Calculated properties

At the HSE06 level, hydrogen in an interstitial position neighboring substitutional lanthanum on the aluminum site (H_i–La_Al) in alpha-aluminum oxide in R-3c, #167 (charge 0, spin 1/2, about C1 symmetry, nucleus: O with 4 Al at 1.85 to 1.98 Å and 1 H at 2.08 Å, 2.08 Å from the atom with the most spin) (remark: this charge is never the stable one) shows a p contribution to the site's PAW-sphere spin magnetisation of 0.037 electrons.

According to HSE06, Hf on Zr's site next to N on O's site in monoclinic ZrO2 in P21/c (charge +2, spin 1/2, on the O site with 3 Zr at a mean 2.09 Å, about C1 symmetry, nucleus: N with 1 O at 1.38 Å, 1 Zr at 2.16 Å and 1 Hf at 2.24 Å, part of the defect and with the most spin) has a p contribution to the site's PAW-sphere spin magnetisation of 0.517 electrons.

According to HSE06, substitutional titanium on the hafnium site neighboring substitutional barium on the hafnium site (TiHf–BaHf) in monoclinic hafnia (charge -1, spin 1/2, about C1 symmetry, nucleus: O with 1 Ti at 1.85 Å, 1 O at 2.04 Å, 1 Hf at 2.12 Å and 1 Ba at 2.51 Å, 2.04 Å from the atom with the most spin) (remark: this charge is never the stable one) has a p contribution to the site's PAW-sphere spin magnetisation of 0.312 electrons.